Computed values

[r²SCAN+rVV10] NbRuFePt (Pmmm): density of states within about 0.4 eV of the Fermi level = 0.581 states/eV per atom, spin polarisation near the Fermi level = -44.43 %, largest spin moment on one atom = 2.927 μB
[r2SCAN] BaYCu2Ge2 (P-3m1), neutral Cu-on-Ge antisite, 24-atom cell, from the pure elements: formation energy = 1.56 eV